Compound; Symmetry; Case; Method; Remark; Result; measured
Fe₂MgO₉Sr₃; P-3m1; -4.5% biaxial strain parallel to (0001); DFT (r2SCAN); -; strain along the (0001) plane normal 3.021 %; -
rhombohedral O₃V₂; -; +1% biaxial strain parallel to (11-20); DFT (LDA); -; "N(E) within ~0.2 eV of EF 0.626 states/eV per atom; spin polarization around the Fermi energy -10.01 %; highest spin magnetic moment among all atomic sites 0.823 μ_B"; unstrained O3V2 (R-3c): ordered moment 1.2 μB (for V)
α′-Ag₃In; -; -; DFT-PBEsol; -; "N(E) within ~0.2 eV of EF 0.295 states/eV per atom; average vF 12.24 10⁵ m/s"; -
BrF₂Rb; R-3m; -; hybrid DFT (HSE06); -; "computed minimum direct band gap 4.702 eV; elastic stiffness coefficient c11 19.98 GPa; elastic stiffness coefficient c12 10.30 GPa; elastic stiffness coefficient c13 13.06 GPa; elastic stiffness coefficient c33 25.40 GPa; elastic stiffness coefficient c44 -0.32 GPa"; -
Ba2Sc2O5; C2/m; -; DFT (r2SCAN); -; Ba-site bond length averaged over the 7 nearest neighbours 2.820 Å; -
Na2HgSiSSe3; Cm; on the lattice of Ag2HgSiSSe3; r²SCAN+D3(BJ); -; computed minimum direct band gap 1.665 eV; -
AlGaN₃Sc; P3m1; -; DFT-PBEsol; without LO-TO splitting; maximum zone-center phonon frequency (no LO-TO splitting) 701 1/cm; -
Bi2Sb2Te3; R-3m; -; DFT (LDA); -; mean atomic volume 32.0 Å³/atom; -